| Formula | Space group | System | Method | Seebeck coefficient at 600 K (doping 1e+18 per cm³) [μV/K] | Seebeck coefficient at 600 K (doping 1e+19 per cm³) [μV/K] | Seebeck coefficient at 600 K (doping 1e+20 per cm³) [μV/K] | Seebeck coefficient at 600 K (doping 1e+21 per cm³) [μV/K] |
|---|---|---|---|---|---|---|---|
| monoclinic ordered In0.5Al0.5S | No. 15 | positive charge carriers (holes) | HSE06 + SOC | 655 | 457 | 262 | 89 |